First-principles data

hexagonal WIr₂Pd [P6̄m2], with +0.75% equibiaxial strain applied parallel to (0001)
functional: DFT-PBEsol
electronic density of states near the Fermi level (within about 0.4 eV): 0.755 states/eV per atom

hexagonal iron cyanamide(112̄0) surface [P6₃/mmc], 4.6 Å thick film
functional: hybrid DFT (HSE06)
remark: not the ground state
E_vac − E_VBM: 5.0 eV

monoclinic AuCu₂NiSn₂(100) surface [C2/m], 13.0 Å thick film
functional: DFT (r2SCAN)
mean nearest-neighbour distance: 2.565 angstrom
height difference between the highest and lowest nuclei in the film: 10.84 angstrom
shortest nearest-neighbor distance: 2.456 angstrom

tetragonal V₄Mo₄Cr(110) surface [I4/mmm], 6.4 Å thick film
functional: DFT (r2SCAN)
E_surf: 2.9 J/m^2

hexagonal ordered W₀.₅Mo₀.₅Se₁.₅Te₀.₅ [P6̄m2], neutral Se(W), 48-atom host supercell
functional: hybrid DFT (HSE06)
theoretical largest energy gap near the Fermi level: 0.347 eV
theoretical E_LUMO − E_HOMO: 0.317 eV

AuAsTe, film, in (010) orientation,, roughly 8 angstroms thick, using the ordered phase's crystallographic axes, outermost arsenic atoms replaced by phosphorus
functional: DFT-PBEsol
work function φ: 4.8 eV

rhombohedral V₂CoNiSi₂(112̄0) surface [R3̄m], 5.7 Å thick film
functional: DFT (r2SCAN)
work function φ: 4.3 eV

tetragonal Fe₂TlS₂ [I4/mmm], neutral S(Tl), 25-atom supercell, referenced to the pure elements
functional: PET-OMat-S (machine-learned potential)
E_f: -0.3 eV

orthorhombic CaZrO3 [Pnma]
functional: r2SCAN0
theoretical largest energy gap near the Fermi level: 6.853 eV
theoretical E_LUMO − E_HOMO: 6.853 eV

D019 MoIr₃(101̄0) surface, 9.5 Å thick film
functional: DFT (LDA)
electronic density of states near the Fermi level (within about 0.2 eV): 0.671 states/eV per atom

Hf3SnSe8 [P2/m], sheet, 2 layers
functional: HISS
theoretical lowest direct band-gap energy E_dir: 1.273 eV

AgCdGaTe2Se [Cc]
functional: PET-OMat-S (machine-learned potential)
VRH shear modulus G: 14.77 GPa
isotropic Young's modulus in the Voigt–Reuss–Hill (VRH) scheme: 39.46 GPa
maximum zone-centre vibrational frequency of the computational cell: 222.8 1/cm
mixing enthalpy with respect to Cc AgCdGaTe₃ and Cc AgCdGaSe₃: -1.740 meV/atom
Poisson's ratio (Voigt–Reuss–Hill average): 0.336
longitudinal sound speed in the polycrystalline material: 3.283 km/s